DFT results

r2SCAN run on monoclinic ordered ZnS0.5Se0.5 (Cm, No. 8), -1% uniaxial deformation along [100] finished: cell length a = 14.33 angstrom, unit-cell edge length b = 3.913 angstrom, unit cell dimension c = 6.749 angstrom, crystal density = 4.773 g/cm3, average distance from each atom to its closest neighbor = 2.364 angstrom, d_min(S–first shell) = 2.331 angstrom
PBEsol run on rhombohedral IrNi2Si4 (R-3m, No. 166) (remark: without LO-TO splitting) finished: highest phonon wavenumber at q = 0 (without LO–TO splitting) = 386 1/cm
PET-OMat-S (machine-learned potential) run on tetragonal Mg4NiSTe4 (I-4, No. 82) finished: lowest optical phonon frequency at Γ (imaginary shown as negative) = 48.98 1/cm
HLE17 run on SrPb2SnTe4 (P4/mmm), +0.75% shear strain between [110] and [001] finished: calculated band gap = 1.31 eV